Calculations on a Zn atom (bonded to 4 O; to 3 O without the defect; 3.08 Å from the defect) at an O vacancy holding one H (charge -1; as H on metal; the missing O was bonded to 2 Ga and 1 Zn; nearest metals Ga at 1.9 Å, Zn at 2.1 Å, Ga at 2.7 Å, Ga at 3.1 Å and Zn at 3.4 Å) in non-crystalline InGaZnO4 with DFT-r2SCAN (remark: not checked against measurements; a learned potential made the glass; it may ionize in a larger cell; metals trap two of the electrons, and in HSE06 such forms are almost never as stable as charge +1; without the cell's charged background, about 0.2 eV higher per unit of positive charge; with the core hole its sign may differ) yield an initial-state Zn 1s core-level binding energy shift relative to the Zn average in the defect-free film of 0.35 eV and an initial-state chemical shift of the Zn 1s XPS binding energy from the same atom's defect-free value of -0.45 eV.
Calculations on a Zn atom (bonded to 4 O; 3.98 Å from the defect) at interstitial H (charge -1; as H on metal; nearest metals Zn at 1.6 Å, Zn at 1.7 Å, Zn at 2.9 Å, Ga at 3.2 Å and In at 3.5 Å) in amorphous oxide with a metal composition of In:Ga:Zn = 1:1:4 with LAK on r2SCAN geometries (remark: such values missed their lab check; a learned potential made the glass; usually not the lowest form at this charge; includes a lasting rearrangement of the glass) yield an electric quadrupole interaction constant C_Q(⁶⁷Zn) of 24.4 MHz.
Calculations on (cyclopentadienyl)tris(dimethylamido)hafnium adsorbed on a full inhibitor layer of pivalic acid (bound by tBuCOOH + OH* → C5H9O2* + H2O; 3.3 per nm²), less one molecule per cell, on a-HfO2 with an OH site density of 6.7 sites/nm² (1.19 nm² cell, gas at 10 Pa) with transition-state theory on rev-vdW-DF2//r2SCAN+rVV10 (remark: not checked against measurements; one patch of a glass that a learned potential made; with estimated vibrations) yield a log10 of the equilibrium fractional coverage by the intact molecule at 250 °C, ignoring reactions of -7.6.
Calculations on the reaction Mo(CO)6 → Mo(CO)5* + CO at a full inhibitor layer of hexafluoroacetylacetone (enol) (bound by Hhfac + NH2* → C5HO2F6* + NH3; 1.7 per nm²), less one molecule per cell, on amorphous Si3N4 surface with 4.3 NH2 nm⁻² and 4.3 NH nm⁻² (1.16 nm² cell) with ωB97M-V//r2SCAN+rVV10 (remark: not checked against measurements; its edge-sharing tetrahedra may be unusually reactive; one patch of a glass that a learned potential made; the slab has a lower form) yield a ΔE‡ relative to the separated reactants of 0.79 eV, an activation barrier from the adsorbed state of 1.58 eV, a ΔE‡ shift of the TS level by the inhibitor (inhibited − uninhibited, best site on each) of 0.22 eV, a final-state energy with products adsorbed, relative to reactants at infinite separation of 0.02 eV and a net reaction energy with reactants and products at infinite separation of 0.17 eV.
With LAK on r2SCAN geometries, we obtain for an O atom (neighbours Zn at 2.12 Å (which has 5 O), In at 2.14 Å (6 O), In at 2.23 Å (4 O), In at 2.25 Å (6 O); 3.32 Å from the defect) at an O vacancy (charge +1; the missing O was bonded to 2 In, 1 Ga and 1 Zn; nearest metals In at 1.7 Å, In at 1.9 Å, Ga at 2.2 Å, Zn at 3.0 Å and Ga at 3.4 Å) in amorphous oxide with a metal composition of In:Ga:Zn = 3:1:2 (remark: a learned potential made the glass; it may ionize in a larger cell; this form is never the stable one in HSE06) a s-like net spin within the atom's PAW radius of 0.005 electrons and a np↑ − np↓ within the atomic PAW sphere of 0.047 electrons.
With harmonic transition-state theory on rev-vdW-DF2, we obtain for AlH2Cl* → AlHCl* + H* on W(110) (remark: this method missed its lab check on barriers) a lg(k_fwd/s⁻¹) at 200 °C of 12.9, a lg(k_fwd/s⁻¹) at 300 °C of 12.9, a lg(k_fwd/s⁻¹) at 400 °C of 12.9, a log10 of the backward rate constant in site⁻¹ s⁻¹ at 300 °C and unit coverages of 11.3 and a log10 of the reaction probability per gas-surface collision at 300 °C of 0.0.
Calculations on a single Al adatom at an A-type step on Al(111) with 50% Si in the edge row, at every other site with r2SCAN+rVV10 (remark: the adatom is metastable, as it's lower once it enters or rearranges the surface; the added element's arrangement is assumed) yield a d(Si)_min at the bottom of the step of 2.64 Å and an absolute value of the Hirshfeld magnetic moment at the step's foot of 0.00 μ_B.
With PBEsol ΔSCF on r2SCAN geometries, we obtain for C on Si's site next to P on Si's site in alpha-quartz SiO2 [P3221] (charge +1, atom: O with 1 P at 1.47 Å, 1.5 Å from the defect) (remark: such values missed their lab check) a change in oxygen 1s binding energy from its perfect-crystal value of -0.63 eV.
Calculations on gaseous TaH4 (name: tantalum tetrahydride) with B2GP-PLYP-D3(BJ)//ωB97X-D3(BJ) (remark: not checked against measurements) yield an ionization energy without geometry relaxation of 7.85 eV, an adiabatic ionization energy of 7.83 eV, a vertical first electron affinity of 1.05 eV, an EA_adiab of 1.18 eV and a vertical electron detachment energy of the anion of 1.32 eV.
With PBEsol on rescaled r2SCAN geometries, we obtain for fluorine trapped by the nitrogen vacancy in Hf1 N1 [Fm-3m] (F next to 6 Hf, including the vacancy's formation, F taken from F2 gas, removed N referred to the pure element) (remark: not checked against measurements) a solution energy E_sol excluding zero-point energy of 1.27 eV and a dissolution energy with r2SCAN zero-point correction of 1.27 eV.
Calculations on the reaction O-[C4H12NSi]* + Hf(NMe2)4 → O-Hf(NMe2)3* + [C4H12NSi]NMe2* (Hf(NMe2)4 = tetrakis(dimethylamido)hafnium) at a full inhibitor layer of bis(dimethylamino)dimethylsilane (bound by SiMe2(NMe2)2 + H* → SiC4H12N* + C2H7N; 2.3 per nm²) on hydroxylated monoclinic ZrO2(-111), with 4.5 bridging OH per nm² (1.33 nm² cell, gas at 10 Pa) with transition-state theory on rev-vdW-DF2//r2SCAN+rVV10 (remark: not checked against measurements; from a constrained structure, not a true saddle; the reference layer relaxed to a lower form; with estimated vibrations) yield a kB T² d ln k/dT for the reaction from the adsorbed state at 250 °C of 4.09 eV, a base-10 logarithm of the unimolecular rate constant from the adsorbed state in s⁻¹ at 250 °C of -32.3 and a decadic logarithm of the reaction probability per incident molecule at 250 °C of -47.9.
With rev-vdW-DF2, we obtain for the reaction CH* → C* + H* on Mo/N-terminated β-Mo2N(001) a C-H bond length in the transition state (breaking bond) of 1.51 Å, a magnitude of the TS imaginary frequency with the slab atoms held fixed of 933 cm-1, a net Bader charge of the adsorbate at the transition state of -1.21 e and a change in forward activation energy on including zero-point energy of -0.10 eV.
Calculations on a freestanding Hf0.5Zr0.5O2 membrane with (011) faces and 8 cation layers, derived from the polar oIII polymorph (Pca2_1) (polar axis c, Hf and Zr in alternate planes, with 1 × (OH⁻ added on the positive face and H⁺ added on the negative face) per 37 Å² cell) with r2SCAN+rVV10 (remark: not checked against measurements) yield an average net cation charge from Bader analysis in cation layer 7, counted from the face with positive bound charge of 2.68 e and an average net cation charge from Bader analysis in cation layer 8, counted from the face with positive bound charge of 2.62 e.
With ωB97M-V//ωB97X-D3(BJ), we obtain for the gas-phase dissociative ionization e⁻ + Ir(MeCp) → Ir⁺ + MeCp + 2 e⁻ (remark: not checked against measurements; includes a large, rough spin-orbit shift; a ground state's spin is unsure) a thermodynamic threshold energy at 0 K of 11.69 eV.
With HSE06 on r2SCAN+rVV10 geometries, we obtain for the 8-formula-unit cell of α-PbO2-phase TiO2 containing 1 La and 1 V in place of Ti atoms (lowest arrangement found, stress-free) (remark: the same calculation in r2SCAN+rVV10 missed its lab check; the rutile cell is partly reconstructed; the α-PbO2-type cell is partly reconstructed; these methods wrongly put other TiO2 phases below rutile; the α-PbO2-type cell's phonons weren't tested) an E − E_rutile of 24.3 meV per formula unit.
Calculations on the reaction Mn(CO)* + CO(g) → Mn(CO)2* at a top Mn atom (originally bonded to 5 Cl) on MnCl2(10-14) (1.58 nm² cell) with RPBE//r2SCAN+rVV10 (remark: not checked against measurements; a state may be metastable) yield a reaction energy of the ligand's uptake of 0.57 eV.
With scalar-relativistic MP2, we obtain for a two-atom system of uncharged Si and Se in free space (lowest electronic state found, head-on collision, by centre-of-mass energy) (remark: not checked against measurements) a distance of closest approach r0 at E = 1 eV of 1.567 Å, a distance of closest approach r0 at E = 3 eV of 1.521 Å, a distance of closest approach r0 at E = 10 eV of 1.407 Å, a distance of closest approach r0 at E = 30 eV of 1.224 Å, a distance of closest approach r0 at E = 100 eV of 0.949 Å and a distance of closest approach r0 at E = 300 eV of 0.710 Å.
With HSE06 on r2SCAN geometries, we obtain for an O atom (bonded to 3 In and 1 Zn; 3.62 Å from the defect) at an O vacancy holding two H (charge +2; as one H on metal and a hydroxyl; the missing O was bonded to 3 In and 1 Zn; nearest metals Zn at 1.9 Å, In at 2.1 Å, In at 2.2 Å, In at 2.4 Å and In at 3.6 Å) in amorphous oxide with a metal composition of In:Ga:Zn = 4:1:1 (remark: such values missed their lab check; a learned potential made the glass) an electric quadrupole coupling constant C_Q of the O-17 nucleus of -2.87 MHz.
Calculations on rutile TiO2 with 1 Mg for Ti and 2 interstitial H in 16 formula units (lowest arrangement found, stress-free, space group P-1, the ideal rutile cell's axes a ≤ b, single domain at 0 K and fixed strain) with r2SCAN+rVV10 with PBEsol's Born charges and ε∞ (remark: this method missed its lab check; the rutile cell can't hold a distortion that may lower it; functionals disagree on whether it's polar; undoped rutile TiO2 comes out much too soft) yield an effective k value along c over ±1 MV/cm of 210, a c-axis induced polarization at E = 1 MV/cm of 18.49 μC cm⁻² and a stored energy density at 1 MV/cm along the c axis of 8.01 J/cm³.
Calculations on an ordered monolayer of the phosphonic acid C11H25O4P (R-PO(OH)2 → RPO3H* + H*, R = 11-hydroxyundecyl, H* on a surface anion) on bare α-Al2O3(0001) (5.11 molecules per nm², 1 per cell) with BEEF-vdW on rev-vdW-DF2 geometries (remark: not checked against measurements; protons moved, so the layer isn't quite the equation's product; includes a rearrangement of the surface) yield an energy change per molecule on reaction of the gas with the uncoated surface (negative if energy is released) of -3.41 eV.
Calculations on MoBr(CO)4⁻(g) → MoBr(CO)3⁻(g) + CO(g) with ωB97M-V//ωB97X-D3(BJ) (remark: not checked against measurements) yield a fragmentation energy at 0 K of 1.03 eV.
With r2SCAN + harmonic transition-state theory, we obtain for non-defect Ga-O bond near the interface of a-InGaZnO4 covered by a-HfO2 (1.4 Å into the amorphous InGaZnO4 from interface 1, total charge 0, reaction: among the atoms of Ga-O + HF, a step that breaks Ga-O, In-O, In-O, In-O, In-F, In-O, In-O, Zn-O, Zn-O, O-Hf, O-Hf and Hf-O and forms Ga-F, Ga-O, Ga-O, Ga-O, In-O, In-O, In-O, In-O, Zn-O, O-Hf, Hf-O, Hf-O and Hf-H) (remark: one path at one site in one model; a more direct path may be much lower; may include a change elsewhere in the stack; only H's modes are counted, with one too many at the saddle; no tunnelling; not checked against measurements) a forward H/D kinetic isotope effect at 125 °C of 1.0, a forward H/D kinetic isotope effect at 400 °C of 1.0, a kH/kD for the reverse reaction at 125 °C of 0.9 and a kH/kD for the reverse reaction at 400 °C of 0.9.
With DFT-r2SCAN, we obtain for an H atom (of a hydroxyl; nearest O at 0.987 and 1.94 Å; its O has Ga at 1.97 Å (which has 5 O), Zn at 2.08 Å (4 O), In at 2.32 Å (3 O)) at interstitial H (charge -1; as a hydroxyl; nearest metals Ga at 2.4 Å, Zn at 2.4 Å, Ga at 2.6 Å, In at 2.8 Å and Zn at 2.9 Å) in amorphous oxide with a metal composition of In:Ga:Zn = 2:2:1 (remark: such values missed their lab check, which had only other elements; a learned potential made the glass; it may ionize in a larger cell; metals trap two of the electrons, and in HSE06 such forms are almost never as stable as charge +1) a ²H C_Q of 0.231 MHz and a ηQ of 0.08.
With PBE0-D3(BJ)//ωB97X-D3(BJ), we obtain for gaseous SnMe3(OCH2CF3) (name: trimethyl(2,2,2-trifluoroethoxo)tin) (remark: not checked against measurements; the ion is at best metastable) a vertical electron detachment energy of the anion of 1.80 eV.